Computed values

1. bare tetragonal SrTiO3(001), TiO2-ended, ordered monolayer of the amine C4H11N (R-NH2 → RNH2*, R = butyl), coverage 3.3 molecules nm⁻², 1 per surface cell: BEEF-vdW on rev-vdW-DF2 geometries (remark: not checked against measurements) energy change per molecule on reaction of the gas with the uncoated surface (negative if energy is released) -1.13 eV